According to HSE06 (relaxed in HSE06), F_O in amorphous In-Ga-Zn-O (In:Ga:Zn = 2:1:3) (at an O site originally bonded to Ga at 1.86 Å, Zn at 1.99 Å, Zn at 2.07 Å, In at 2.24 Å) (remark: a learned potential made the glass; not checked against measurements; one site in one model) has an E_CBM - E(1-/1+) of -0.58 eV.
According to r2SCAN with HSE06 band edges, interstitial Fe in InAl7N8 [Cm] (an ordered alloy, with chemical potentials relative to the elements of -0.05 eV for Fe) (remark: a lower state may be missing; an unsure finite-size correction; not checked against measurements) has a formation energy at the VBM for charge state +4 of 0.20 eV and a formation energy at the VBM for charge state +3 of -0.41 eV.